MgZnGe2O6 (space group R3) / LDA / mean electron mass: 0.26 m_e